| formula | space group | case | method | remark | result |
|---|---|---|---|---|---|
| gas-phase dissociative ionization e⁻ + W(NtBu)2 → W(NtBu) + NtBu⁺ (rearranged) + 2 e⁻ | - | - | ωB97M-V//ωB97X-D3(BJ) | not checked against measurements; spin-contaminated | 0 K thermochemical threshold energy 11.20 eV |
| gas-phase reaction CH3CH2OH + cyclo[OSiH2OSiH2] → CH3CH2OSiH2OSiH2OH | - | second reactant: a molecular model of a siloxane ring of two Si; surface modeled: silica | ωB97M-V//ωB97X-D3(BJ) | - | quantum tunnelling correction factor at 100 °C from the Eckart model for the highest transition state 1.1; quantum tunnelling correction factor at 200 °C from the Eckart model for the highest transition state 1.1; quantum tunnelling correction factor at 300 °C from the Eckart model for the highest transition state 1.1; quantum tunnelling correction factor at 400 °C from the Eckart model for the highest transition state 1 |
| unpassivated GaN(10-10) surface | - | etch step *Ga + *NH2 + HF(g) → *Ga-F + NH3(g) (HF turning NH2 into NH3; once the site has reacted with 2 HF), 0.99 nm² cell | rev-vdW-DF2//r2SCAN+rVV10 | not checked against measurements | E_act (adsorbed reactants → TS) 1.60 eV; transition-state energy relative to the separated reactants 0.75 eV; backward activation energy Ea,b (adsorbed products as reference) 0.82 eV |
| clean (111) facet of Cu | - | HfI4 adsorbed on a full inhibitor layer of butanethiol (bound by BuSH → C4H9S* + ½ H2; 6.1 per nm²), less one molecule per cell,, 1.48 nm² cell, gas at 10 Pa | transition-state theory on rev-vdW-DF2//r2SCAN+rVV10 | not checked against measurements; with estimated vibrations | base-10 logarithm of the equilibrium fractional coverage of the intact adsorbate at 250 °C, without reactions -9.6 |
| step MoF5* + B* → MoF4* + BF* on Mo(110) with a preadsorbed B coverage of 23.2 nm⁻² | - | 1.12 nm² cell | rev-vdW-DF2 | this method missed its lab check on clean surfaces' barriers; a ligand has nearly left the adsorbed molecule; the barrier may be too high, as the path starts above the reactants' lowest state; only an estimate, as no saddle converged | Ea relative to separately adsorbed reactants 1.41 eV |
| amorphous In-Zn oxide (In:Zn = 1:3) | - | O atom (bonded to 2 In and 2 Zn at 2.01 to 2.15 Å), defect-free, quenched sample 4 | r2SCAN | such values missed their lab check; a learned potential made the glass | ¹⁷O quadrupole coupling constant (C_Q) -1.54 MHz; electric field gradient asymmetry parameter 0.54 |
| a-In–Ga–Zn–O with cation ratio In:Ga:Zn = 2:1:1 | - | O atom (neighbours Zn at 1.93 Å (which has 4 O), Zn at 1.95 Å (4 O), In at 2.14 Å (6 O), Ga at 2.16 Å (5 O); 3.12 Å from the defect) at an O vacancy (charge 0; the missing O was bonded to 1 Ga and 2 Zn; nearest metals Ga at 1.6 Å, Zn at 1.6 Å, Zn at 2.8 Å, Zn at 3.0 Å and Zn at 3.3 Å) | r2SCAN ΔSCF | not checked against measurements; a learned potential made the glass | EB(O 1s) − ⟨EB(O 1s, defect-free film)⟩ -0.12 eV |
| gas-phase reaction GaMe2(vinyl) → GaMe2 + vinyl | - | - | CCSD(T)//PBE0-D3(BJ) | not checked against measurements | ΔH_diss(298 K) of the bond 358.6 kJ/mol |
| polar orthorhombic (Pca21) HfO2 | - | (001) film at 0% biaxial strain, uniform polarization reversal through the tetragonal structure | LDA | the same calculation in r2SCAN+rVV10 missed its lab check; real films switch at far lower fields | intrinsic Ec from the steepest slope of the path (forward) 19.1 MV/cm; theoretical intrinsic coercivity from the steepest slope of the polarization-reversal path, backward 19.1 MV/cm |
| single gas-phase pair of neutral Cr and Cu atoms | - | lowest electronic state found, relative to the separate atoms | scalar-relativistic PBE0 | not checked against measurements | V(r = 1.2 Å) 29.81 eV; V(r = 1.3 Å) 18.81 eV; V(r = 1.4 Å) 11.93 eV; V(r = 1.5 Å) 7.416 eV; V(r = 1.6 Å) 4.396 eV; V(r = 1.8 Å) 0.999 eV |
| reaction Co(iPr-amd)2(g) + AlH3(N(CH3)3)(g) → CoAl(s) + 2 CH3CN(g) + 6 C2H4(g) + 3 HCN(g) + 13/2 H2(g) | - | iPr-amd: N,N'-diisopropylacetamidinate | optB88-vdW//rev-vdW-DF2 | this method missed its lab check, putting depositions too far uphill | ZPE-uncorrected reaction energy (electronic energies only) 11.28 eV; reaction Gibbs energy at 200 °C with all gaseous species at partial pressures of 1 bar -1.75 eV; reaction Gibbs energy at 300 °C with all gaseous species at partial pressures of 1 bar -4.05 eV; reaction Gibbs energy at 400 °C with all gaseous species at partial pressures of 1 bar -6.35 eV |
| Zr5Pb3 | P63/mcm | r2SCAN structure | r2SCAN | - | ballistic conductance per unit area across the (0001) plane 0.324 ×10¹⁵ S/m²; ballistic conductance per unit area across the (10-10) plane 0.208 ×10¹⁵ S/m²; ballistic conductance per unit area across the (11-20) plane 0.212 ×10¹⁵ S/m²; ballistic conductance per unit area across the (10-11) plane 0.294 ×10¹⁵ S/m² |
| uncovered (111) face of rhodium | - | C atom (in C10H10Co2O4; bonded to O and Co, and to 3 Rh of the surface) of reacted dicobalt hexacarbonyl tert-butylacetylene (split into C10H10Co2O4 (on Rh) and 2 × CO (on Rh)), coverage 1.01 per nm² | r2SCAN on r2SCAN+rVV10 geometries | other products may be lower | atoms-in-molecules (AIM) charge on C in the ground state 0.66 e; atoms-in-molecules (AIM) charge on C with the core vacancy present and its charge counted -0.07 e; extra electrons in the adsorbate's Bader volumes with the core hole relative to the ground state (overestimate of charge transfer) 1.10 |
| perovskite compound BiAlO3 | - | stress-free, space group R3c, pseudocubic axes a ≤ b ≤ c, single domain at 0 K and fixed strain | LDA | not checked against measurements; the cell is polar, so this may be a frozen ferroelectric's response | dielectric constant along c between fields of ±1 MV/cm 55.5; ΔPc at 1 MV/cm (E ∥ c, stiffer sense) 4.47 μC/cm2; stored energy density U for a 1 MV/cm field in the less polarizable sense of the c axis 2.18 J/cm³; electric polarisation induced by a 1 MV/cm field in the more polarisable sense of the c axis 5.17 μC/cm2; energy storage density at 1 MV/cm in the softer direction along the c axis 2.66 J/cm³ |
| wurtzite ZnO | P63mc | interstitial Ag | DD-RSH-CAM + a hydrogenic model with r2SCAN's band mass | a lower state may be missing; less sure for a partly filled d or f shell; the host's gap may be too wide; this method missed its lab check | trap level Et − Ev (0/+1) 3.91 eV; trap depth Ec − Et (0/+1) 0.03 eV |
| Hf0.5Zr0.5O2 (polar orthorhombic Pca2₁) doped with Gd on 6.25% of the cation sublattice and charge-balanced by vacancies on 1.56% of O sites | - | (111) film at +1% biaxial strain, one quasi-random Hf15Zr15Gd2O63 cell, uniform polarization reversal through the tetragonal structure | r2SCAN+rVV10 | the tetragonal structure is distorted; 4f levels left out | cell volume per cation at the saddle point 34.16 Å³; theoretical band gap (at the transition state) 4.10 eV |
| InGaZnO4 | P2/m | tungsten atom occupying an indium lattice site, with its cations ordered, on the In site with 6 O neighbours at a mean 2.19 Å, net spin 0 μB at charge +3 and 1 μB at charge +2 | r2SCAN | this method missed its lab check | trap level Et − Ev (+2/+3) 1.26 eV; trap depth Ec − Et (+2/+3) 0.53 eV |
| the reaction Ru(tmm)(CO)* → Ru(tmm)* + CO* on Ru(10-15) | - | tmm: trimethylenemethane | RPBE//rev-vdW-DF2 | the top lies below the separated reactants or products | ETS − EIS, with the adsorbed reactant as initial state 0.23 eV |
| gas-phase dissociation MeOH → CH2OH + H | - | parent molecule: methanol | PBE0-D3(BJ)//ωB97X-D3(BJ) | not checked against measurements | 0 K bond dissociation energy 3.91 eV |
| H2* on the Mo/N-terminated β-Mo2N(001) surface | - | - | rev-vdW-DF2 | this method missed its lab check on binding energies | G_ads (harmonic), 10 Pa, 200 °C 0.46 eV; G_ads (harmonic), 10 Pa, 300 °C 0.66 eV; G_ads (harmonic), 10 Pa, 400 °C 0.87 eV |
| gas-phase reaction SiCl3(NH2) → SiCl3 + NH2 | - | - | ωB97M(2)//PBE0-D3(BJ) | not checked against measurements | ΔH_diss(298 K) of the bond 465.3 kJ/mol |
| a-In–Ga–Zn–O with cation ratio In:Ga:Zn = 1:2:1 | - | In atom (bonded to 6 O at 2.08 to 2.37 Å), defect-free, quenched sample 1 | r2SCAN | such values missed their lab check, which had only other elements; a learned potential made the glass | C_Q (e²qQ/h) of ¹¹⁵In 227 MHz; electric field gradient asymmetry parameter 0.48 |
| α-cristobalite SiO2(101) with 4.9 single silanols per nm² | - | Ru atom (in a molecule with no bond to the surface; bonded to 10 C) of intact adsorbed (2,4-dimethylpentadienyl)(ethylcyclopentadienyl)ruthenium, coverage 0.61 per nm² | PBEsol ΔSCF on r2SCAN+rVV10 geometries | not checked against measurements; less sure for a transition metal in a compound | core-level Ru 3d5/2 binding-energy shift (relative to Ru bonded to 10 C in gaseous Ru(EtCp)(dmpd)) 0.34 eV |
| m-ZrO2 | - | potassium atom occupying a zirconium lattice site | HSE06 | - | K–O nearest-neighbour bond length for charge +1 2.34 Å; distance of the K atom from the lattice site, charge +1 0.91 Å; K–O nearest-neighbour bond length for charge 0 2.31 Å; distance of the K atom from the lattice site, charge 0 0.23 Å; K–O nearest-neighbour bond length for charge -1 2.33 Å; distance of the K atom from the lattice site, charge -1 0.20 Å |